Relaxed structures from a DFT study of the ligand transfer F* + AlCl(CH3)2 → CH3* + AlFCl(CH3), which hands CH3 to the added Ga atom (originally bonded to 6 F) on GaF3(01-12) with one added GaF3 unit

They can include metastable forms and reference structures, such as a clean host or a free molecule. Learned potentials proposed many of the starting structures, and made any amorphous part.

A slab (147 F and 49 Ga atoms), relaxed in r2SCAN+rVV10 with the first 56 atoms held:
196
Lattice="14.2072 0 0 0.9766 14.1736 0 0 0 27.5" pbc="T T F"
F 6.819 0.623 6
F 13.922 0.623 6
F 3.511 4.167 6.001
F 10.614 4.166 6
F 7.306 7.71 6
F 14.411 7.71 6
F 3.999 11.253 6
F 11.103 11.253 6
F 2.131 0.551 7.268
F 9.235 0.551 7.268
F 4.355 1.89 7.332
F 11.459 1.89 7.331
F 5.927 4.095 7.269
F 13.031 4.095 7.268
F 1.047 5.433 7.332
F 8.151 5.433 7.331
F 2.62 7.638 7.269
F 9.723 7.638 7.268
F 4.843 8.977 7.332
F 11.947 8.977 7.331
F 6.415 11.182 7.269
F 13.519 11.181 7.269
F 1.536 12.52 7.332
F 8.639 12.52 7.331
Ga 0.254 0.226 7.605
Ga 7.357 0.226 7.605
Ga 4.05 3.77 7.606
Ga 11.153 3.77 7.605
Ga 0.742 7.313 7.606
Ga 7.846 7.313 7.605
Ga 4.538 10.857 7.605
Ga 11.642 10.857 7.605
Ga 3.792 0.278 8.02
Ga 10.896 0.278 8.02
Ga 0.484 3.821 8.02
Ga 7.588 3.821 8.02
Ga 4.28 7.365 8.02
Ga 11.384 7.365 8.02
Ga 0.973 10.908 8.02
Ga 8.076 10.908 8.02
F 7.137 2.047 8.249
F 14.241 2.047 8.249
F 2.252 3.317 8.225
F 9.355 3.317 8.225
F 3.829 5.591 8.25
F 10.933 5.591 8.249
F 6.048 6.86 8.226
F 13.151 6.86 8.225
F 7.626 9.134 8.249
F 14.729 9.134 8.25
F 2.74 10.403 8.225
F 9.844 10.403 8.225
F 4.318 12.678 8.249
F 11.421 12.678 8.249
F 6.536 13.947 8.225
F 13.639 13.947 8.225
F 4.572 3.448 9.468
F 11.67 3.444 9.465
F 1.249 6.992 9.48
F 8.352 6.997 9.468
F 5.069 10.531 9.461
F 12.143 10.562 9.499
F 1.747 14.075 9.467
F 8.851 14.084 9.468
F 3.413 0.878 9.71
F 10.528 0.863 9.717
F 7.216 4.424 9.71
F 14.327 4.402 9.717
F 3.937 7.966 9.714
F 11.008 7.984 9.693
F 7.718 11.514 9.712
F 14.788 11.522 9.696
F 2.955 11.514 10.814
F 5.761 0.89 10.855
F 12.873 0.88 10.879
F 1.014 2.219 10.902
F 8.115 2.248 10.877
F 2.467 4.41 10.866
F 9.565 4.434 10.869
F 4.845 5.78 10.886
F 11.914 5.775 10.852
F 6.269 7.997 10.913
F 13.372 7.956 10.935
F 1.516 9.311 10.864
F 8.599 9.337 10.88
F 10.064 11.536 10.923
F 5.298 12.872 10.872
F 12.404 12.865 10.927
Ga 0.464 0.448 11.226
Ga 7.565 0.474 11.222
Ga 4.272 4.01 11.223
Ga 11.37 4.005 11.221
Ga 8.064 7.558 11.229
Ga 4.751 11.094 11.21
Ga 0.986 7.526 11.257
Ga 11.864 11.093 11.295
Ga 11.604 7.553 11.436
Ga 1.21 11.087 11.428
Ga 4.022 0.47 11.477
Ga 11.121 0.469 11.494
Ga 0.723 3.994 11.49
Ga 7.821 4.022 11.478
Ga 4.527 7.554 11.492
Ga 8.31 11.114 11.486
F 2.216 0.033 11.823
F 9.307 0.058 11.835
F 3.735 2.297 11.843
F 10.823 2.302 11.832
F 6.017 3.588 11.832
F 13.116 3.575 11.823
F 0.426 5.807 11.85
F 7.512 5.848 11.842
F 2.751 7.072 11.795
F 9.797 7.114 11.782
F 4.213 9.388 11.841
F 11.297 9.369 11.818
F 13.635 10.644 11.829
F 6.496 10.684 11.822
F 0.922 12.913 11.837
F 7.996 12.943 11.838
F 0.095 1.029 13.029
F 7.172 1.122 12.987
F 3.905 4.641 12.997
F 11.01 4.633 13.001
F 0.782 8.088 13.02
F 7.817 8.19 13.036
F 4.373 11.74 12.979
F 11.582 11.662 13.094
F 4.55 0.128 13.241
F 11.655 0.162 13.246
F 1.27 3.63 13.244
F 8.357 3.68 13.237
F 11.902 7.146 13.215
F 1.833 10.848 13.169
F 8.837 10.784 13.237
F 5.039 7.241 13.268
F 2.43 0.964 14.416
F 9.534 1.077 14.424
F 13.391 4.495 14.424
F 8.686 6.001 14.413
F 12.26 9.438 14.352
F 6.736 11.68 14.412
F 13.911 11.819 14.419
F 4.835 2.436 14.487
F 11.94 2.436 14.475
F 6.267 4.568 14.463
F 1.704 5.919 14.477
F 5.339 9.536 14.495
F 9.096 13.112 14.489
F 2.97 8.198 14.566
Ga 0.632 0.721 14.744
Ga 7.741 0.733 14.683
Ga 4.465 4.242 14.692
Ga 11.591 4.234 14.691
Ga 4.945 11.322 14.667
Ga 1.219 7.683 14.84
Ga 8.28 7.771 14.758
F 13.695 7.031 14.915
Ga 12.108 11.286 14.868
F 1.99 13.064 14.898
Ga 11.963 7.697 15.048
F 14.769 9.526 14.957
Ga 1.417 11.26 14.98
Ga 4.242 0.671 15.088
Ga 11.316 0.694 15.098
Ga 0.998 4.228 15.09
Ga 8.083 4.245 15.079
Ga 4.773 7.769 15.135
F 10.101 8.04 15.113
Ga 8.534 11.34 15.088
F 3.255 10.857 15.326
F 6.098 0.282 15.394
F 13.188 0.297 15.431
F 2.842 3.757 15.408
F 9.935 3.818 15.375
F 6.629 7.295 15.387
F 8.045 9.479 15.399
F 10.348 10.888 15.375
F 4.778 12.978 15.444
F 11.829 13.059 15.401
F 0.539 2.385 15.496
F 7.602 2.408 15.453
F 4.314 5.918 15.457
F 11.48 5.894 15.533
F 12.801 10.789 16.535
F 3.812 1.212 16.684
F 10.955 1.304 16.69
F 0.587 4.835 16.668
F 7.764 4.886 16.665
F 1.076 8.047 16.705
F 12.533 8.304 16.711
F 8.112 11.874 16.691
F 4.52 8.348 16.753
F 1.102 10.977 16.786
Ga 14.06 9.479 17.131
F 13.999 9.511 18.845

A slab (1 Al, 2 C, 1 Cl, 147 F, 49 Ga and 6 H atoms), relaxed in r2SCAN+rVV10 with the first 56 atoms held:
206
Lattice="14.2072 0 0 0.9766 14.1736 0 0 0 27.5" pbc="T T F"
F 6.819 0.623 6
F 13.922 0.623 6
F 3.511 4.167 6.001
F 10.614 4.166 6
F 7.306 7.71 6
F 14.411 7.71 6
F 3.999 11.253 6
F 11.103 11.253 6
F 2.131 0.551 7.268
F 9.235 0.551 7.268
F 4.355 1.89 7.332
F 11.459 1.89 7.331
F 5.927 4.095 7.269
F 13.031 4.095 7.268
F 1.047 5.433 7.332
F 8.151 5.433 7.331
F 2.62 7.638 7.269
F 9.723 7.638 7.268
F 4.843 8.977 7.332
F 11.947 8.977 7.331
F 6.415 11.182 7.269
F 13.519 11.181 7.269
F 1.536 12.52 7.332
F 8.639 12.52 7.331
Ga 0.254 0.226 7.605
Ga 7.357 0.226 7.605
Ga 4.05 3.77 7.606
Ga 11.153 3.77 7.605
Ga 0.742 7.313 7.606
Ga 7.846 7.313 7.605
Ga 4.538 10.857 7.605
Ga 11.642 10.857 7.605
Ga 3.792 0.278 8.02
Ga 10.896 0.278 8.02
Ga 0.484 3.821 8.02
Ga 7.588 3.821 8.02
Ga 4.28 7.365 8.02
Ga 11.384 7.365 8.02
Ga 0.973 10.908 8.02
Ga 8.076 10.908 8.02
F 7.137 2.047 8.249
F 14.241 2.047 8.249
F 2.252 3.317 8.225
F 9.355 3.317 8.225
F 3.829 5.591 8.25
F 10.933 5.591 8.249
F 6.048 6.86 8.226
F 13.151 6.86 8.225
F 7.626 9.134 8.249
F 14.729 9.134 8.25
F 2.74 10.403 8.225
F 9.844 10.403 8.225
F 4.318 12.678 8.249
F 11.421 12.678 8.249
F 6.536 13.947 8.225
F 13.639 13.947 8.225
F 4.579 3.447 9.465
F 11.668 3.446 9.465
F 1.25 6.984 9.474
F 8.349 6.998 9.47
F 5.073 10.525 9.456
F 12.138 10.56 9.495
F 1.718 14.11 9.517
F 8.86 14.082 9.462
F 3.405 0.902 9.696
F 10.546 0.871 9.718
F 7.212 4.428 9.708
F 14.325 4.394 9.718
F 3.937 7.967 9.714
F 11.001 7.981 9.693
F 7.712 11.518 9.709
F 14.782 11.524 9.691
F 5.77 0.898 10.824
F 1.51 9.301 10.832
F 2.956 11.507 10.804
F 5.312 12.87 10.84
F 8.114 2.254 10.875
F 2.471 4.406 10.856
F 9.56 4.441 10.865
F 4.844 5.782 10.89
F 11.908 5.778 10.854
F 6.267 7.999 10.916
F 13.367 7.955 10.93
F 8.593 9.341 10.882
F 10.056 11.538 10.915
F 12.399 12.867 10.921
F 12.891 0.891 10.963
F 1.019 2.212 10.953
Ga 7.569 0.478 11.21
Ga 4.271 4.01 11.216
Ga 11.367 4.006 11.222
Ga 0.983 7.526 11.249
Ga 8.062 7.561 11.229
Ga 4.749 11.098 11.199
Ga 0.477 0.443 11.338
Ga 11.86 11.095 11.289
Ga 4.031 0.471 11.433
Ga 11.601 7.556 11.436
Ga 1.207 11.074 11.415
Ga 11.125 0.473 11.495
Ga 0.72 3.993 11.488
Ga 7.819 4.029 11.475
Ga 4.523 7.559 11.493
Ga 8.306 11.121 11.481
F 2.26 0.008 11.829
F 9.302 0.062 11.827
F 10.81 2.309 11.831
F 6.016 3.594 11.833
F 13.11 3.585 11.829
F 0.424 5.81 11.838
F 7.51 5.853 11.847
F 2.749 7.076 11.795
F 9.791 7.118 11.786
F 4.216 9.393 11.841
F 11.288 9.37 11.812
F 13.626 10.633 11.815
F 6.492 10.693 11.823
F 7.993 12.952 11.834
F 3.758 2.291 11.851
F 0.924 12.882 11.853
F 7.161 1.129 12.98
F 3.902 4.639 12.995
F 10.987 4.64 12.998
F 0.775 8.092 13.012
F 7.815 8.196 13.04
F 4.372 11.761 12.967
F 1.832 10.725 13.134
F 11.554 11.657 13.084
F 4.608 0.109 13.186
F 11.636 0.156 13.239
F 0.243 0.973 13.166
F 1.301 3.676 13.23
F 8.346 3.685 13.241
F 11.893 7.149 13.219
F 8.821 10.796 13.24
F 5.035 7.246 13.271
F 12.236 9.442 14.35
F 9.546 1.105 14.387
F 13.376 4.545 14.386
F 8.667 6.009 14.432
F 6.723 11.708 14.412
F 13.882 11.792 14.37
F 2.533 1.026 14.506
F 4.846 2.442 14.544
F 11.933 2.454 14.493
F 6.254 4.57 14.464
F 1.72 5.932 14.463
F 2.969 8.223 14.55
F 5.344 9.552 14.484
F 2.007 12.992 14.512
F 9.094 13.123 14.49
Ga 7.772 0.746 14.659
Ga 11.586 4.247 14.682
Ga 4.452 4.274 14.692
Ga 4.935 11.338 14.652
Ga 1.221 7.688 14.827
Ga 8.273 7.786 14.762
F 13.696 7.041 14.912
Ga 1.414 11.277 14.904
Ga 12.093 11.294 14.858
Ga 0.713 0.651 14.996
Ga 4.299 0.657 14.984
Ga 11.962 7.705 15.05
F 14.744 9.526 14.967
Ga 11.325 0.691 15.087
Ga 0.975 4.247 15.057
Ga 8.079 4.25 15.08
Ga 4.766 7.796 15.131
F 10.091 8.043 15.126
Ga 8.526 11.349 15.088
F 3.269 10.888 15.325
F 13.135 0.227 15.363
F 6.11 0.293 15.383
F 0.481 2.455 15.408
F 2.848 3.768 15.428
F 9.926 3.839 15.38
F 6.621 7.316 15.396
F 8.033 9.495 15.405
F 10.33 10.89 15.383
F 4.799 13.025 15.442
F 11.783 13.058 15.382
F 7.601 2.403 15.455
F 4.311 5.943 15.467
F 11.475 5.904 15.539
F 12.799 10.808 16.526
F 0.598 4.875 16.642
F 4.032 1.212 16.737
F 10.907 1.281 16.677
F 7.725 4.851 16.676
F 1.105 8.05 16.689
F 12.552 8.323 16.705
F 4.5 8.379 16.748
F 1.109 11.039 16.716
F 8.076 11.901 16.681
Ga 14.092 9.51 17.073
Cl 1.196 0.067 17.17
H 2.001 3.356 18.116
Al 3.049 1.009 18.253
H 5.157 12.912 18.549
C 2.584 2.787 18.844
F 14.104 9.548 18.791
H 3.479 3.374 19.074
C 4.75 13.673 19.22
H 1.992 2.752 19.763
H 3.988 13.183 19.832
H 5.558 13.969 19.895

A slab (1 Al, 2 C, 1 Cl, 147 F, 49 Ga and 6 H atoms), relaxed in r2SCAN+rVV10 with the first 56 atoms held:
206
Lattice="14.2072 0 0 0.9766 14.1736 0 0 0 27.5" pbc="T T F"
F 6.819 0.623 6
F 13.922 0.623 6
F 3.511 4.167 6.001
F 10.614 4.166 6
F 7.306 7.71 6
F 14.411 7.71 6
F 3.999 11.253 6
F 11.103 11.253 6
F 2.131 0.551 7.268
F 9.235 0.551 7.268
F 4.355 1.89 7.332
F 11.459 1.89 7.331
F 5.927 4.095 7.269
F 13.031 4.095 7.268
F 1.047 5.433 7.332
F 8.151 5.433 7.331
F 2.62 7.638 7.269
F 9.723 7.638 7.268
F 4.843 8.977 7.332
F 11.947 8.977 7.331
F 6.415 11.182 7.269
F 13.519 11.181 7.269
F 1.536 12.52 7.332
F 8.639 12.52 7.331
Ga 0.254 0.226 7.605
Ga 7.357 0.226 7.605
Ga 4.05 3.77 7.606
Ga 11.153 3.77 7.605
Ga 0.742 7.313 7.606
Ga 7.846 7.313 7.605
Ga 4.538 10.857 7.605
Ga 11.642 10.857 7.605
Ga 3.792 0.278 8.02
Ga 10.896 0.278 8.02
Ga 0.484 3.821 8.02
Ga 7.588 3.821 8.02
Ga 4.28 7.365 8.02
Ga 11.384 7.365 8.02
Ga 0.973 10.908 8.02
Ga 8.076 10.908 8.02
F 7.137 2.047 8.249
F 14.241 2.047 8.249
F 2.252 3.317 8.225
F 9.355 3.317 8.225
F 3.829 5.591 8.25
F 10.933 5.591 8.249
F 6.048 6.86 8.226
F 13.151 6.86 8.225
F 7.626 9.134 8.249
F 14.729 9.134 8.25
F 2.74 10.403 8.225
F 9.844 10.403 8.225
F 4.318 12.678 8.249
F 11.421 12.678 8.249
F 6.536 13.947 8.225
F 13.639 13.947 8.225
F 4.579 3.447 9.465
F 11.668 3.447 9.466
F 1.249 6.985 9.475
F 8.349 6.998 9.469
F 5.073 10.525 9.456
F 12.139 10.559 9.494
F 1.718 14.11 9.517
F 8.861 14.082 9.462
F 3.404 0.902 9.695
F 10.547 0.871 9.718
F 7.212 4.428 9.708
F 14.325 4.393 9.718
F 3.936 7.967 9.714
F 11.001 7.982 9.692
F 7.712 11.518 9.709
F 14.783 11.523 9.692
F 5.77 0.898 10.823
F 1.511 9.301 10.834
F 2.956 11.507 10.805
F 5.312 12.869 10.839
F 8.115 2.255 10.875
F 2.47 4.406 10.856
F 9.56 4.442 10.866
F 4.844 5.782 10.89
F 11.907 5.778 10.853
F 6.266 7.999 10.916
F 13.367 7.956 10.931
F 8.593 9.342 10.881
F 10.056 11.538 10.914
F 12.4 12.867 10.92
F 12.892 0.892 10.964
F 1.019 2.212 10.954
Ga 7.569 0.478 11.21
Ga 4.271 4.01 11.216
Ga 11.367 4.006 11.222
Ga 8.062 7.562 11.229
Ga 4.749 11.098 11.2
Ga 0.477 0.443 11.338
Ga 0.983 7.525 11.25
Ga 11.861 11.096 11.287
Ga 4.031 0.471 11.432
Ga 11.601 7.556 11.435
Ga 1.207 11.074 11.416
Ga 11.125 0.474 11.495
Ga 0.72 3.993 11.489
Ga 7.819 4.03 11.475
Ga 4.523 7.559 11.491
Ga 8.306 11.121 11.481
F 2.26 0.008 11.829
F 9.303 0.063 11.827
F 10.81 2.309 11.831
F 6.016 3.595 11.833
F 13.11 3.585 11.83
F 0.424 5.81 11.838
F 7.51 5.854 11.846
F 2.749 7.075 11.795
F 9.792 7.119 11.787
F 4.216 9.393 11.841
F 11.288 9.37 11.811
F 13.626 10.634 11.815
F 6.492 10.694 11.824
F 7.993 12.952 11.833
F 3.758 2.291 11.85
F 0.924 12.882 11.854
F 7.161 1.13 12.979
F 3.901 4.64 12.995
F 10.988 4.64 12.998
F 0.777 8.088 13.015
F 7.814 8.198 13.038
F 4.373 11.761 12.968
F 1.833 10.727 13.136
F 11.553 11.659 13.081
F 4.61 0.107 13.184
F 11.637 0.157 13.239
F 0.243 0.971 13.167
F 1.299 3.678 13.232
F 8.346 3.687 13.241
F 11.897 7.148 13.217
F 8.82 10.796 13.24
F 5.033 7.244 13.27
F 12.238 9.443 14.347
F 9.546 1.106 14.388
F 13.375 4.545 14.391
F 8.67 6.01 14.434
F 6.723 11.705 14.421
F 13.883 11.793 14.373
F 2.533 1.024 14.502
F 4.846 2.442 14.54
F 11.932 2.454 14.493
F 6.254 4.571 14.462
F 1.719 5.934 14.471
F 5.343 9.55 14.479
F 2.007 12.99 14.518
F 9.094 13.124 14.483
F 2.969 8.222 14.563
Ga 7.772 0.747 14.658
Ga 11.585 4.247 14.683
Ga 4.452 4.273 14.691
Ga 4.934 11.336 14.653
Ga 1.219 7.69 14.834
Ga 8.274 7.788 14.76
F 13.695 7.041 14.918
Ga 1.414 11.274 14.908
Ga 12.093 11.296 14.854
Ga 0.714 0.649 14.998
Ga 4.299 0.656 14.98
Ga 11.961 7.706 15.046
F 14.744 9.526 14.964
Ga 11.326 0.691 15.088
Ga 0.975 4.247 15.06
Ga 8.078 4.252 15.08
Ga 4.769 7.794 15.129
F 10.092 8.048 15.119
Ga 8.529 11.351 15.088
F 3.269 10.885 15.328
F 13.136 0.228 15.365
F 6.11 0.292 15.382
F 0.482 2.454 15.408
F 2.848 3.767 15.428
F 9.925 3.84 15.382
F 6.624 7.312 15.391
F 8.032 9.497 15.406
F 10.332 10.887 15.379
F 4.799 13.025 15.442
F 11.782 13.058 15.381
F 7.6 2.404 15.453
F 4.312 5.942 15.469
F 11.472 5.906 15.537
F 12.793 10.812 16.524
F 0.602 4.872 16.647
F 4.029 1.217 16.73
F 10.908 1.279 16.678
F 7.717 4.853 16.675
F 1.095 8.06 16.698
F 12.542 8.323 16.704
F 4.529 8.379 16.75
F 1.105 11.031 16.722
F 8.096 11.912 16.682
Ga 14.078 9.512 17.08
Cl 1.201 0.067 17.172
H 2.03 3.34 18.133
Al 3.068 0.989 18.257
H 5.688 13.259 18.672
F 14.05 9.558 18.797
C 2.603 2.762 18.862
H 3.5 3.342 19.105
C 4.816 13.657 19.2
H 4.114 12.828 19.32
H 2.004 2.723 19.776
H 5.153 13.937 20.202

A slab (1 Al, 2 C, 1 Cl, 147 F, 49 Ga and 6 H atoms), relaxed in r2SCAN+rVV10 with the first 56 atoms held:
206
Lattice="14.2072 0 0 0.9766 14.1736 0 0 0 27.5" pbc="T T F"
F 6.819 0.623 6
F 13.922 0.623 6
F 3.511 4.167 6.001
F 10.614 4.166 6
F 7.306 7.71 6
F 14.411 7.71 6
F 3.999 11.253 6
F 11.103 11.253 6
F 2.131 0.551 7.268
F 9.235 0.551 7.268
F 4.355 1.89 7.332
F 11.459 1.89 7.331
F 5.927 4.095 7.269
F 13.031 4.095 7.268
F 1.047 5.433 7.332
F 8.151 5.433 7.331
F 2.62 7.638 7.269
F 9.723 7.638 7.268
F 4.843 8.977 7.332
F 11.947 8.977 7.331
F 6.415 11.182 7.269
F 13.519 11.181 7.269
F 1.536 12.52 7.332
F 8.639 12.52 7.331
Ga 0.254 0.226 7.605
Ga 7.357 0.226 7.605
Ga 4.05 3.77 7.606
Ga 11.153 3.77 7.605
Ga 0.742 7.313 7.606
Ga 7.846 7.313 7.605
Ga 4.538 10.857 7.605
Ga 11.642 10.857 7.605
Ga 3.792 0.278 8.02
Ga 10.896 0.278 8.02
Ga 0.484 3.821 8.02
Ga 7.588 3.821 8.02
Ga 4.28 7.365 8.02
Ga 11.384 7.365 8.02
Ga 0.973 10.908 8.02
Ga 8.076 10.908 8.02
F 7.137 2.047 8.249
F 14.241 2.047 8.249
F 2.252 3.317 8.225
F 9.355 3.317 8.225
F 3.829 5.591 8.25
F 10.933 5.591 8.249
F 6.048 6.86 8.226
F 13.151 6.86 8.225
F 7.626 9.134 8.249
F 14.729 9.134 8.25
F 2.74 10.403 8.225
F 9.844 10.403 8.225
F 4.318 12.678 8.249
F 11.421 12.678 8.249
F 6.536 13.947 8.225
F 13.639 13.947 8.225
F 4.583 3.447 9.461
F 11.636 3.482 9.517
F 1.258 6.989 9.475
F 8.352 6.999 9.471
F 5.066 10.532 9.461
F 12.145 10.554 9.491
F 1.75 14.067 9.464
F 8.847 14.083 9.465
F 3.407 0.882 9.707
F 10.526 0.866 9.713
F 7.241 4.429 9.715
F 14.317 4.426 9.702
F 3.929 7.97 9.712
F 10.994 7.973 9.693
F 7.709 11.514 9.71
F 14.785 11.526 9.695
F 5.754 0.892 10.847
F 2.476 4.418 10.832
F 2.951 11.515 10.814
F 12.876 0.874 10.868
F 1.031 2.213 10.865
F 8.113 2.251 10.878
F 4.839 5.787 10.884
F 11.913 5.765 10.904
F 6.261 8 10.903
F 13.374 7.95 10.901
F 1.512 9.312 10.867
F 8.592 9.34 10.88
F 10.056 11.534 10.909
F 5.291 12.877 10.872
F 12.405 12.86 10.903
F 9.586 4.453 10.973
Ga 0.462 0.451 11.218
Ga 7.563 0.477 11.218
Ga 4.276 4.014 11.211
Ga 0.978 7.525 11.246
Ga 8.059 7.56 11.231
Ga 4.748 11.099 11.208
Ga 11.386 4.002 11.342
Ga 11.859 11.094 11.28
Ga 0.733 3.991 11.441
Ga 11.601 7.553 11.426
Ga 1.205 11.091 11.425
Ga 4.019 0.477 11.472
Ga 11.119 0.462 11.483
Ga 7.826 4.027 11.489
Ga 4.523 7.562 11.488
Ga 8.305 11.117 11.484
F 2.212 0.043 11.828
F 9.302 0.04 11.815
F 3.733 2.305 11.838
F 13.163 3.537 11.821
F 6.012 3.594 11.825
F 7.5 5.857 11.844
F 2.743 7.086 11.801
F 9.792 7.137 11.81
F 4.21 9.394 11.844
F 11.298 9.372 11.801
F 13.632 10.648 11.825
F 6.489 10.689 11.824
F 0.928 12.917 11.843
F 7.989 12.944 11.834
F 10.82 2.277 11.851
F 0.449 5.797 11.852
F 0.095 1.051 13.024
F 7.146 1.114 12.978
F 3.889 4.647 12.988
F 0.745 8.082 13.015
F 7.774 8.204 13.028
F 4.364 11.747 12.978
F 11.566 11.664 13.073
F 4.528 0.137 13.243
F 11.673 0.114 13.221
F 1.336 3.596 13.181
F 8.331 3.676 13.242
F 11.172 4.55 13.165
F 11.973 7.177 13.184
F 1.828 10.838 13.166
F 8.828 10.788 13.239
F 5.028 7.246 13.268
F 9.518 1.08 14.324
F 12.28 9.462 14.324
F 2.413 0.982 14.438
F 11.944 2.376 14.426
F 6.269 4.591 14.432
F 8.658 6.024 14.44
F 6.727 11.692 14.409
F 13.912 11.83 14.398
F 4.827 2.447 14.486
F 13.484 4.514 14.459
F 1.698 5.919 14.494
F 2.952 8.198 14.533
F 5.322 9.544 14.516
F 9.089 13.116 14.5
Ga 0.61 0.733 14.739
Ga 7.741 0.742 14.671
Ga 4.486 4.253 14.67
Ga 8.259 7.794 14.744
Ga 4.939 11.336 14.664
Ga 1.202 7.708 14.82
Ga 12.099 11.293 14.844
F 1.982 13.08 14.883
Ga 11.287 0.696 15.046
Ga 1.045 4.204 14.967
Ga 11.678 4.161 14.992
F 13.695 7.033 14.96
Ga 11.944 7.723 15.003
F 10.083 8.122 14.999
F 14.755 9.539 14.964
Ga 1.412 11.28 14.966
Ga 4.24 0.676 15.09
Ga 8.082 4.249 15.081
Ga 4.757 7.775 15.129
Ga 8.529 11.346 15.09
F 9.877 3.788 15.343
F 3.247 10.871 15.321
F 6.089 0.283 15.38
F 2.842 3.772 15.4
F 6.606 7.324 15.397
F 8.017 9.494 15.408
F 10.343 10.889 15.373
F 11.822 13.052 15.355
F 13.185 0.332 15.464
F 0.566 2.426 15.495
F 7.579 2.4 15.45
F 4.302 5.914 15.452
F 11.409 5.991 15.472
F 4.765 12.989 15.45
F 12.806 10.824 16.521
F 10.767 1.158 16.646
F 3.808 1.234 16.683
F 0.77 4.867 16.684
F 7.689 4.862 16.666
F 1.078 8.046 16.696
F 4.431 8.317 16.75
F 12.511 8.355 16.675
F 8.092 11.874 16.692
F 1.104 10.999 16.773
Ga 14.053 9.501 17.096
Cl 12.203 3.668 17.172
H 1.095 2.201 18.232
Al 14.113 4.481 18.235
H 12.92 6.73 18.513
F 14.041 9.507 18.814
C 0.765 2.919 18.988
C 13.625 6.136 19.098
H 14.487 6.774 19.309
H 1.651 3.198 19.567
H 14.306 2.385 19.671
H 13.142 5.936 20.06
